With DFT-r2SCAN, we obtain for a mercury-on-aluminum substitution in LiAlSi2O6 (C222) (substitution level 1/4) a ΔE_sub of 9.99 eV. With WC, we obtain for a phosphorus-on-sulfur substitution (3-fold site) in Ag2Cr2SiS6 (C2/m) (substitution level 1/18) (remark: not the ground state; doubtful: it includes the strain energy of another functional's geometry) a ΔE_sub of 1.16 eV. With DFT-PBEsol, we obtain for a magnesium-on-germanium substitution in perovskite ZnGeO3 (Pnma) (substitution level 1/8) a ΔE_sub of 1.30 eV. With DFT-r2SCAN, we obtain for a germanium-on-arsenic substitution in chromium arsenide (CrAs2) (Pnn2) (substitution level 1/24) a ΔE_sub of 1.04 eV. Calculations on V substituting for Sn in Sr2SnO4 (P42/ncm) (1 in 4) with DFT-HSE06 yield a ΔE_sub of -2.99 eV. With DFT-PBEsol, we obtain for a silver-on-copper substitution (next to 2 Cu and 10 Pd) in intermetallic Pd5Cu3 (Cmmm) (substitution level 1/12) a ΔE_sub of 0.30 eV. With WC, we obtain for a fluorine-on-oxygen substitution (4-fold site) in Ag2In2GeO6 (C2/m) (substitution level 1/18) (remark: doubtful: it includes the strain energy of another functional's geometry) a ΔE_sub of -0.75 eV. With DFT-HSE06, we obtain for an antimony-on-tellurium substitution in Ra2TeF2 (I4/mmm) (substitution level 1/5) (remark: doubtful: the cell's symmetry or starting geometry may have kept it from a lower structure) a ΔE_sub of 2.73 eV. With PET-OMAD-S (machine-learned potential), we obtain for a selenium-on-tellurium substitution in barium lanthanum telluride (BaLaTe2) (R-3m) (substitution level 1/14) a ΔE_sub of -0.68 eV. Calculations on a zinc-on-copper substitution in intermetallic TiCu2Ga (Fm-3m) (substitution level 1/16) with MACE-MPA-0 (machine-learned potential) yield a ΔE_sub of 0.38 eV. With DFT-PBEsol, we obtain for an yttrium-on-zirconium substitution (site 1 of 2) in zirconium cobalt boride (ZrCo3B2) (R-3m) (substitution level 1/6) a ΔE_sub of 0.78 eV. Calculations on an indium-on-osmium substitution in cesium potassium osmium oxide (Cs2K2OsO4) (C2/m) (substitution level 1/4) with PET-OMat-S (machine-learned potential) yield a ΔE_sub of -0.13 eV. Calculations on a lead-on-indium substitution (site 1 of 2) in indium gallium aluminum phosphide (In2GaAl3P6) (P3m1) (substitution level 1/6) with MS1 (remark: doubtful: it includes the strain energy of another functional's geometry) yield a ΔE_sub of 1.80 eV. With r2SCAN+D3(BJ)-ATM, we obtain for a germanium-on-arsenic substitution in Sr2YAsO6 (R-3) (substitution level 1/4) a ΔE_sub of 1.02 eV. With MACE-MPA-0 (machine-learned potential), we obtain for a titanium-on-zirconium substitution (site 2 of 2) in zirconium vanadium carbide (Zr3V2C5) (R-3m) (substitution level 1/12) a ΔE_sub of -0.02 eV. With MACE-MPA-0 (machine-learned potential), we obtain for an indium-on-silicon substitution in BaUSi2O8 (Cmcm) (substitution level 1/4) a ΔE_sub of 6.10 eV. Calculations on a lead-on-silicon substitution (9-fold site) in barium rhodium silicide (BaRh6Si4) (P-6m2) (substitution level 1/12) with DFT-HSE06 (remark: doubtful: it includes the strain energy of another functional's geometry) yield a ΔE_sub of 3.61 eV. Calculations on an arsenic-on-nitrogen substitution in ordered Ca2NCl0.5I0.5 (R-3m) (substitution level 1/8) with DFT-PBEsol yield a ΔE_sub of 0.81 eV. Calculations on an indium-on-gallium substitution in intermetallic NiGaSn (F-43m) (substitution level 1/8) with DFT-r2SCAN yield a ΔE_sub of 0.29 eV. Calculations on a chlorine-on-sulfur substitution in palladium sulfide (Pd3S4) (Fd-3m) (substitution level 1/32) with AM05 (remark: doubtful: it includes the strain energy of another functional's geometry) yield a ΔE_sub of 0.15 eV. Calculations on Sb substituting for Mg in antifluorite Mg2Ge (Fm-3m) (1 in 32) with DFT (LDA) yield a ΔE_sub of 2.09 eV. Calculations on Pb substituting for Bi in GeBiTe3 (P-31m) (1 in 6) with PET-OMAD-S+D3(BJ) (machine-learned potential) yield a ΔE_sub of 0.04 eV. Calculations on a manganese-on-niobium substitution in chromium tantalum niobium carbide (CrTa2NbC4) (R3m) (substitution level 1/4) with r2SCAN+rVV10 (remark: doubtful: it includes the strain energy of another functional's geometry) yield a ΔE_sub of 2.12 eV. Calculations on Ni substituting for Nb in Nb3S4 (P63/m) (1 in 12) with DFT-PBEsol yield a ΔE_sub of 2.11 eV.